First-principles data

r2SCAN ΔSCF on r2SCAN+rVV10 geometries predicts that a C atom (in C7H9O2Si; bonded to 2 C and Si) of the adsorbed product of the step O-SiPh(OMe)2* + H2O → O-SiPh(OH)(OMe)* + MeOH (earlier: SiPh(OMe)3 binds at O-H and loses OMe as MeOH) on OH-terminated α-cristobalite SiO2(101) bearing 4.9 single Si–OH groups per square nanometer (θ = 0.61 nm⁻²) (remark: its lab check passed, but had no case like this; the product may have lower forms) has a C 1s BE (vs. E_vac of the adsorbate-free surface, one-point calibration to experiment) of 289.73 eV.
r2SCAN ΔSCF on r2SCAN+rVV10 geometries predicts that a C atom (in C9H17HfN2O3; bonded to H, O and 2 C; one of 2 alike) of the adsorbed product of the step O-Hf(C5H5)(NMe2)2* + O3 → O-Hf(NMe2)2(C5H5O3)* (earlier: HfCp(NMe2)3 binds at O-H and loses NMe2 as HNMe2) on hydroxylated monoclinic HfO2(-111), with 2.3 terminal OH and 2.3 bridging OH per nm² (coverage 0.76 per nm²) (remark: its lab check passed, but had no case like this; the product may have lower forms) has a C 1s BE (vs. E_vac of the adsorbate-free surface, one-point calibration to experiment) of 291.42 eV.
PBEsol ΔSCF on r2SCAN+rVV10 geometries gives a C atom (in C2H6ClSi; bonded to 3 H and Si) of reacted SiMe2Cl2 (split into C2H6ClSi (on Ru) and Cl (on Ru)) on clean Ru(0001) (θ = 0.99 nm⁻²) (remark: its lab check passed, but had no case like this; other products may be lower) a C 1s core-level binding energy (CLBE, Fermi-level reference, aligned to one measured peak) of 283.79 eV.
r2SCAN ΔSCF on r2SCAN+rVV10 geometries predicts that a C atom (in C8H13Pt; bonded to H, 2 C and Pt, and to Mo of the surface) of the adsorbed product of the step Pt(MeCp)Me3 → Pt(MeCp)Me2* + Me* on clean Mo(110) (θ = 0.89 nm⁻²) (remark: its lab check passed, but had no case like this; the product may have lower forms) has a C 1s core-level binding energy (CLBE, Fermi-level reference, aligned to one measured peak) of 284.31 eV.
HSE06 ΔSCF on r2SCAN+rVV10 geometries predicts that a C atom (bonded to H and 2 N; one of 2 alike) of intact adsorbed 1,2,4-triazole on a-Al2O3 with OH coverage of 7.2 nm⁻² (θ = 0.90 nm⁻²) (remark: one small patch, and a learned potential made the glass; the surface is metastable, as it has a lower form; less sure, as electrons probably drifted into a level that the hole pulls down) has a C 1s BE (vs. E_vac of the adsorbate-free surface, one-point calibration to experiment) of 292.26 eV.
PBEsol ΔSCF on r2SCAN+rVV10 geometries predicts that a C atom (in CH3Cl2Si; bonded to 3 H and Si) of reacted SiMeCl3 (split into CH3Cl2Si (on Ir and O) and Cl (on Ir)) on Ir(111) with one fcc-bound O atom per four top-layer Ir atoms (2×2 periodicity) (θ = 0.98 nm⁻²) (remark: its lab check passed, but had no case like this; other products may be lower) has a C 1s core-level binding energy (CLBE, Fermi-level reference, aligned to one measured peak) of 283.81 eV.
r2SCAN ΔSCF on r2SCAN+rVV10 geometries gives a C atom (in C2H5Zn; bonded to 2 H, C and Zn) of the adsorbed product of the step O-H* + ZnEt2 → O-ZnEt* + C2H6 on a-InGaZnO4 with OH coverage of 6.9 nm⁻² (θ = 0.86 nm⁻²) (remark: its lab check passed, but had no case like this; one small patch, and a learned potential made the glass; the surface is metastable, as it has a lower form; the product may have lower forms) a C 1s BE (vs. E_vac of the adsorbate-free surface, one-point calibration to experiment) of 288.65 eV.